Computed values

crystal, symmetry, theory, remark, magnetic moment [μB per atom]
PbPtSe, R3, r2SCAN, -, 0.00
AlTaO4, P2/c, r2SCAN, -, 0.00
La3NiN, Pnma, r2SCAN, -, 0.00
TaCdPbSb, P4/nmm, r2SCAN, -, 0.00
lithium aluminum disulfide, I-42d, r²SCAN+rVV10, -, 0.00
Mg5CdTe2O12, P3_1, r2SCAN, -, 0.00
LiSr2AgSb2, P-6m2, r²SCAN+rVV10, -, 0.00
Na2InBr3, Immm, vdW-DF-cx, -, 0.00
Ga(NO2)(NO3)4, C2, r²SCAN+D4, -, 0.00
ThBeSi, I4_1md, r²SCAN+rVV10, -, 0.00
scandium chromate, P2_13, r2SCAN, -, 0.00
BaHg2Sn2, I4/mmm, PBEsol, -, 0.00
RuRhSi2, P21, r2SCAN, -, 0.00
TbPd2Bi, Fm-3m, r2SCAN, 4f moments left out, 0.00
CsLiZnS2, I-4m2, r²SCAN+rVV10, -, 0.00
BaSnI4, P2/c, r²SCAN+rVV10, -, 0.00
LuGaSe2, R3m, r2SCAN, -, 0.00
CaZrPt, F-43m, r2SCAN, the magnetic order is undecided, 0.00
MgIn2Sn2, C2/m, r2SCAN, -, 0.00
K2In2SiS4, P2_1, r2SCAN, -, 0.00
LiTl2, I4/mmm, r2SCAN, -, 0.00
NaLi3S2, Pmc2_1, r²SCAN+rVV10, -, 0.00
Nb4C3, Pm-3m, r²SCAN+rVV10, -, 0.00
AgBe2InTe4, I-4, r2SCAN, -, 0.00